First-principles data

At the r2SCAN meta-GGA level, Co12Ni9Te4 (Pmm2) shows an average volume per atom of 13.6 Å³/atom.

According to r2SCAN+rVV10, TeSe (P1) has an average volume per atom of 30.2 Å³/atom.